[ωB97X-D3(BJ)] the gas-phase protolysis Cu(iPr-amd) + (CH3)2NNH2 → Cu(CH3N(CH3)NH) + HiPr-amd, HiPr-amd: N,N'-diisopropylacetamidine, iPr-amd: N,N'-diisopropylacetamidinate: length of the new copper–nitrogen bond in the first reaction product = 1.88 Å, Mayer bond order (MBO) of the newly formed Cu–N bond in the first product = 1.05, Hirshfeld atomic charge of copper in product 1 = 0.27 e, r(H–N) for the bond formed in the second product = 1.01 Å, MBO(H–N) for the new bond in the second product = 0.98